Calculated properties

orthorhombic CaAg$_{2}$SiSe$_{4}$ (No. 23) was studied in r2SCAN+rVV10, where its mean Ag Bader volume equals 21.5 Å3, its mean Ca Bader volume equals 15.3 Å3, its mean Si Bader volume equals 8.1 Å3 and its mean Se Bader volume equals 31.0 Å3.